Calculated properties

revPBE gives Ga incorporated on the Zn sublattice (Ga<sub>Zn</sub>) (site 3 of 4) in ordered Mg<sub>0.125</sub>Zn<sub>0.875</sub>O (Amm2, No. 38) (on 1 of 14 sublattice sites) (remark: doubtful: it includes the strain energy of another functional's geometry) a substitution energy of 0.0 eV.

Experiment gives undoped AlN (2H, P63mc) a band gap of 6.2 eV (direct). GGA-PBEsol gives a neutral N vacancy in wurtzite AlN (P63mc) (48-atom cell) a calculated widest gap near the Fermi level of 2.919 eV and a calculated gap between filled and empty levels of 0.183 eV.

PBE+D3(BJ) gives a nanosheet of HfSn<sub>2</sub>S<sub>5</sub>Se (Cm, No. 8) (2-layer slab) (remark: doubtful) an ionization potential of 6.2 eV.

WC predicts that the (1 1 1) L12 scandium trialuminide surface (slab thickness = 11.8 Å) (remark: doubtful: it includes the strain energy of another functional's geometry) has a surface energy of 1.4 J/m2.